DFT results

Task: estimate the rev-vdW-DF2 result for MoI2 [Cmce, no. 64].
Answer: minimum I-Mo distance 2.788 angstrom and minimum Mo-Mo distance 2.666 angstrom